Simulation summary

Q: What does r2SCAN meta-GGA give for a Zn atom (bonded to 4 O; 3.92 Å from the defect) at interstitial H (charge +1; as a hydroxyl; nearest metals Zn at 2.3 Å, Zn at 2.3 Å, Zn at 2.5 Å, In at 2.6 Å and Ga at 2.9 Å) in am-InGaZnO₄ (remark: not checked against measurements; a learned potential made the glass; without the cell's charged background, about 0.2 eV higher per unit of positive charge; with the core hole its sign may differ)?
A: The initial-state Zn 1s core-level binding energy shift relative to the Zn average in the defect-free film is 0.23 eV and the initial-state ΔBE(Zn 1s) vs. the same atom without the defect is 0.05 eV.